{"compound": "TaNbRu2", "space_group": "P4/mmm", "system": "+3% biaxial strain in the (100) plane", "method": "DFT-PBE", "remark": "doubtful", "mean Fermi velocity [10⁵ m/s]": 3.763}
{"compound": "NbN (niobium(III) nitride)", "space_group": "Fm-3m, No. 225", "method": "PBE+SOC", "remark": "doubtful", "mean Fermi velocity [10⁵ m/s]": 8.085}
{"compound": "NiBNP", "space_group": "P-6m2, No. 187", "method": "DFT (LDA)", "remark": "doubtful", "mean Fermi velocity [10⁵ m/s]": 2.885}
{"compound": "NiAl3", "space_group": "R-3m", "system": "+0.75% biaxial strain in the (0001) plane", "method": "DFT (LDA)", "remark": "doubtful", "mean Fermi velocity [10⁵ m/s]": 6.548}
{"compound": "Co2PBr", "space_group": "P-6m2, No. 187", "system": "-1.5% biaxial strain in the (0001) plane, other dimensions held", "method": "DFT (r2SCAN)", "mean Fermi velocity [10⁵ m/s]": 2.201, "energy relative to the unstrained cell [meV/atom]": 6.514, "mean in-plane stress, positive in tension [GPa]": -4.851}
{"compound": "WMoN2", "space_group": "P3m1, No. 156", "system": "+2% biaxial strain in the (10-10) plane, other dimensions held", "method": "revPBE", "remark": "doubtful", "mean Fermi velocity [10⁵ m/s]": 3.298}
{"compound": "LiDySe2", "space_group": "R-3m, No. 166", "method": "DFT-PBEsol", "mean Fermi velocity [10⁵ m/s]": 0.554, "spin polarisation near the Fermi level [%]": -98.13, "largest spin moment on one atom [μB]": 4.734}
{"compound": "NiCu3", "space_group": "Pm-3m, No. 221", "system": "on the lattice of PtCu3", "method": "DFT (LDA)", "mean Fermi velocity [10⁵ m/s]": 4.014, "largest spin moment on one atom [μB]": 0.000}
{"compound": "TiS (titanium monosulphide)", "space_group": "P-6m2, No. 187", "method": "AM05", "mean Fermi velocity [10⁵ m/s]": 2.228}
{"compound": "TiMoN2", "space_group": "P-3m1, No. 164", "system": "on the lattice of HfMoN2", "method": "DFT (r2SCAN)", "mean Fermi velocity [10⁵ m/s]": 3.677}
{"compound": "TiNiCuLi", "space_group": "P4mm, No. 99", "method": "PW91", "mean Fermi velocity [10⁵ m/s]": 3.281}
{"compound": "ZrMoN2", "space_group": "P-6m2, No. 187", "system": "+1% biaxial strain in the (10-10) plane", "method": "DFT-PBE", "remark": "doubtful", "mean Fermi velocity [10⁵ m/s]": 2.414}
{"compound": "NiAl2", "space_group": "P-3m1, No. 164", "method": "PW91", "remark": "doubtful", "mean Fermi velocity [10⁵ m/s]": 5.790}
{"compound": "ZrN (zirconium(III) nitride)", "space_group": "P6_3/mmc, No. 194", "method": "DFT-PBEsol", "remark": "doubtful", "mean Fermi velocity [10⁵ m/s]": 4.797}
{"compound": "ZnAg3", "space_group": "Cmmm, No. 65", "method": "DFT-PBE", "mean Fermi velocity [10⁵ m/s]": 10.49, "shear modulus (Hill average) [GPa]": 27.13, "Young's modulus (Hill average) [GPa]": 74.00, "Poisson's ratio (Hill average)": 0.364, "longitudinal speed of sound in a polycrystal [km/s]": 3.667, "transverse speed of sound in a polycrystal [km/s]": 1.696}
{"compound": "Ag (metallic silver)", "space_group": "Fm-3m, No. 225", "experiment": "shear modulus 27 GPa (approximate), Young's modulus 75.8 GPa (298 K), C11 122.2 GPa (fcc, single crystal, 298 K, adiabatic), C12 90 GPa (fcc, single crystal), C44 46 GPa (single crystal, 300 K)", "method": "DFT (LDA)", "mean Fermi velocity [10⁵ m/s]": 14.34, "shear modulus (Hill average) [GPa]": 38.48, "Young's modulus (Hill average) [GPa]": 105.7, "elastic constant C11 [GPa]": 166.9, "elastic constant C12 [GPa]": 126.0, "elastic constant C44 [GPa]": 58.69}
{"compound": "HfTiN2", "space_group": "P-6m2, No. 187", "method": "rSCAN", "remark": "doubtful", "mean Fermi velocity [10⁵ m/s]": 4.237}
{"compound": "L11 NiCu", "space_group": "R-3m, No. 166", "system": "-1.6% uniaxial strain along [1-100]", "method": "DFT (LDA)", "mean Fermi velocity [10⁵ m/s]": 3.736, "energy relative to the unstrained cell [meV/atom]": 2.564}
{"compound": "AuCu3-type ScGa3", "method": "DFT-PBEsol", "remark": "doubtful", "mean Fermi velocity [10⁵ m/s]": 6.870}
{"compound": "HgZn2Sn", "space_group": "F-43m", "system": "at 4 GPa", "method": "DFT-PBEsol", "mean Fermi velocity [10⁵ m/s]": 11.84}
{"compound": "Pt3Ag", "space_group": "Cmmm, No. 65", "system": "-1.5% uniaxial strain along [001]", "method": "PBE+SOC", "remark": "doubtful", "mean Fermi velocity [10⁵ m/s]": 4.165}
{"compound": "InGaNSb", "space_group": "P3m1", "method": "revTPSS", "remark": "doubtful", "mean Fermi velocity [10⁵ m/s]": 4.208}
{"compound": "ZnPbS2", "space_group": "P4mm, No. 99", "method": "LDA (VWN)", "mean Fermi velocity [10⁵ m/s]": 4.719}
{"compound": "L12 TiPd3", "space_group": "Pm-3m", "method": "RPBE", "mean Fermi velocity [10⁵ m/s]": 2.319}